DFT results

Task: estimate the r²SCAN ΔSCF on r²SCAN+rVV10 geometries result for a Hf atom (in C6H17HfN2O; bonded to O and 2 N, and to 3 O of the surface) of the adsorbed product of the step O-Hf(NEtMe)3* + H2O → O-Hf(NEtMe)2(OH)* + HNEtMe (earlier: Hf(NEtMe)4 binds at O-H and loses NEtMe as HNEtMe) on amorphous HfO2 bearing 6.7 OH groups per square nanometer (coverage 0.84 per nm²) (remark: its lab check passed, but had no case like this; one small patch, and a learned potential made the glass; its calibration, in a metal, may not carry over; the product may have lower forms; less sure for a transition metal in a compound).
Answer: E_B(Hf 4f7/2) (adsorbate-free surface E_vac = 0, calibrated to one experimental line) 19.92 eV